According to HISS, Zn_Hf near the a-HfO2/a-In3GaZn2O8 interface (d = 2.5 Å from interface 2 into a-HfO2, local coordination 7 × O) (remark: one site in one model; includes a wider rearrangement of the stack; involves a charge at which the stack's own anions bond to each other; the same calculation in HSE06 missed its lab check) has an effective correlation energy U_eff at charge state -1 of -1.39 eV.
At the LAK on r2SCAN geometries level, an O atom (bonded to 1 In and 2 Ga at 1.85 to 2.18 Å) in In-Ga-Zn oxide (amorphous, 2:3:1 metal atomic ratio) (defect-free, melt-quenched sample 5) (remark: such values missed their lab check; a learned potential made the glass) shows a NQCC C_Q for ¹⁷O of 5.14 MHz.